Simulation summary

When SnSSe (#164) is calculated with PBE+D3(BJ), the lattice parameter along the a axis is 3.754 Å, the length of lattice vector c is 11.81 Å, the ρ is 5.291 g/cm^3, the average nearest-neighbour interatomic distance is 2.642 Å and the average interlayer distance d is 5.907 Å. When it is measured, a = 3.723 Å (CdI2 type (C6)).
We ran DFT (PBEsol) on FeMo2 (#164) and found that its lattice parameter along the a axis is 4.347 Å, its length of lattice vector c is 2.576 Å, its ρ is 9.761 g/cm^3, its average nearest-neighbour interatomic distance is 2.576 Å and its shortest interatomic distance d_min is 2.576 Å.
We ran DFT (r2SCAN) on Si substituting for N in rock-salt InN (Fm-3m) (12.5% Si) and found that its lattice parameter along the a axis is 4.810 Å, its ⟨d⟩ from the doped site to its 6 NNs is 2.505 Å and its per-atom volume change ΔV/V_0 is 9.824 %.
We ran DFT (PBE) on a (11-20)-oriented slab of HfNbC2 (~8 Å thick ({110} of the parent cubic lattice)) and found that its lattice parameter along the a axis is 5.579 Å, its b-axis length is 5.597 Å, its average nearest-neighbour interatomic distance is 2.174 Å and its separation of the outermost nuclei along the surface normal is 6.371 Å.
We ran DFT (PBE) on a (010)-oriented slab of K2Au2GeSe4 (thickness ≈ 10 Å, indices referred to the ordered cell) and found that its lattice parameter along the a axis is 6.512 Å, its b-axis length is 23.54 Å, its average nearest-neighbour interatomic distance is 2.621 Å and its separation of the outermost nuclei along the surface normal is 9.814 Å.
We ran PBE+D3(BJ) on TiPS3 (#148) and found that its lattice parameter along the a axis is 5.870 Å, its length of lattice vector c is 18.21 Å, its ρ is 3.208 g/cm^3, its average nearest-neighbour interatomic distance is 2.149 Å and its average interlayer distance d is 6.071 Å.
We ran DFT (r2SCAN) on AlB2-type YB2 (P6/mmm) and found that its lattice parameter along the a axis is 3.299 Å and its length of lattice vector c is 3.866 Å. In the lab, it shows a = 3.298, c = 3.843 Å (hexagonal).
We ran DFT (PBE) on In at the Sn position (site 1 of 4) in Sn4Ge2SeTe5 (#156) (1 of 12 replaced) and found that its lattice parameter along the a axis is 4.362 Å, its length of lattice vector c is 22.12 Å, its ⟨d⟩ from the doped site to its 6 NNs is 3.202 Å and its per-atom volume change ΔV/V_0 is -0.823 %.
We ran DFT (PBEsol) on La substituting for Ba (site 1 of 2) in Ba3ZrSn2O9 (P4/mmm) (1 in 6) and found that its lattice parameter along the a axis is 4.168 Å, its length of lattice vector c is 12.49 Å, its ⟨d⟩ from the doped site to its 12 NNs is 2.865 Å and its per-atom volume change ΔV/V_0 is 0.917 %.
When ordered Mg0.5Zn0.5O (#46) is calculated with DFT (PBEsol), the lattice parameter along the a axis is 6.445 Å, the b-axis length is 6.427 Å and the length of lattice vector c is 9.158 Å.
We ran DFT (PBEsol) on Ga at the Zn position in ordered Mg0.6Zn0.4O (#166) (1 of 8 replaced) and found that its lattice parameter along the a axis is 3.009 Å, its length of lattice vector c is 36.81 Å, its ⟨d⟩ from the doped site to its 6 NNs is 2.067 Å and its per-atom volume change ΔV/V_0 is 1.277 %.
We ran DFT (r2SCAN) on S at the N position (site 3 of 4) in α-Ge3N4 (1 of 16 replaced) and found that its lattice parameter along the a axis is 8.451 Å, its length of lattice vector c is 5.976 Å, its ⟨d⟩ from the doped site to its 3 NNs is 2.229 Å and its per-atom volume change ΔV/V_0 is 6.159 %.
We ran DFT (PBEsol) on ordered SnGe0.5Si1.5N4 (#6) and found that its lattice parameter along the a axis is 7.933 Å, its b-axis length is 3.103 Å and its length of lattice vector c is 7.978 Å.
When W substituting for Mo in MoNbSe4 (P-6m2) (1 in 4) is calculated with rev-vdW-DF2, the lattice parameter along the a axis is 3.376 Å, the length of lattice vector c is 12.90 Å, the ⟨d⟩ from the doped site to its 6 NNs is 2.554 Å and the per-atom volume change ΔV/V_0 is 0.025 %.
When P at the As position in InAs (#119) ((001)-oriented, in-plane biaxial strain of -3%, 1 of 16 sites doped) is calculated with DFT (PBEsol), the lattice parameter along the a axis is 4.175 Å, the length of lattice vector c is 6.262 Å, the ⟨d⟩ from the doped site to its 4 NNs is 2.545 Å and the per-atom volume change ΔV/V_0 is -0.440 %.
We ran PBE+D3(BJ) on 1T-HfS2 (P-3m1) and found that its lattice parameter along the a axis is 3.598 Å, its length of lattice vector c is 5.756 Å, its ρ is 6.243 g/cm^3, its average nearest-neighbour interatomic distance is 2.536 Å and its average interlayer distance d is 5.755 Å. Experimentally, it has a = 3.625, c = 5.846 Å (CdI2 type) and a density of 6.03 g/cm³.
When 1T-SnSe2 is calculated with PBE+D3(BJ), the lattice parameter along the a axis is 3.847 Å and the length of lattice vector c is 5.978 Å. When it is measured, a = 3.811 Å (CdI2 type (C6)).
We ran DFT (PBEsol) on Nb at the Ti position in TiSiC2 (#186) (1 of 8 replaced) and found that its lattice parameter along the a axis is 3.176 Å, its length of lattice vector c is 10.70 Å, its ⟨d⟩ from the doped site to its 4 NNs is 2.028 Å and its per-atom volume change ΔV/V_0 is 0.521 %.
When WPt3 (#139) is calculated with DFT (PBE), the lattice parameter along the a axis is 3.919 Å, the length of lattice vector c is 8.077 Å, the ρ is 20.59 g/cm^3, the average nearest-neighbour interatomic distance is 2.771 Å and the shortest interatomic distance d_min is 2.771 Å.
We ran DFT (r2SCAN) on Ru2Al3 (#139) and found that its lattice parameter along the a axis is 3.075 Å and its length of lattice vector c is 14.30 Å.
We ran DFT (r2SCAN) on Tl substituting for Sn (3-fold site) in Sn2GeSeTe2 (P3m1) (1 in 8) and found that its lattice parameter along the a axis is 4.287 Å, its length of lattice vector c is 11.25 Å, its ⟨d⟩ from the doped site to its 3 NNs is 3.091 Å and its per-atom volume change ΔV/V_0 is 0.267 %.
When N at the P position (next to 2 Al and 2 Ga) in AlGa2P2As (#44) (1 of 10 replaced) is calculated with DFT (PBE), the lattice parameter along the a axis is 3.893 Å, the b-axis length is 3.899 Å, the length of lattice vector c is 16.52 Å, the ⟨d⟩ from the doped site to its 4 NNs is 2.042 Å and the per-atom volume change ΔV/V_0 is -3.888 %.
When N at the O position (site 3 of 6) in ordered Hf0.75Zr0.25O2 (#25) (3.12% N substitution) is calculated with DFT (PBEsol), the lattice parameter along the a axis is 3.575 Å, the b-axis length is 7.154 Å, the length of lattice vector c is 5.173 Å, the ⟨d⟩ from the doped site to its 2 NNs is 2.085 Å and the per-atom volume change ΔV/V_0 is 0.336 %.
We ran DFT (PBEsol) on YPaO4 (I41/amd) and found that its lattice parameter along the a axis is 5.331 Å and its length of lattice vector c is 10.65 Å.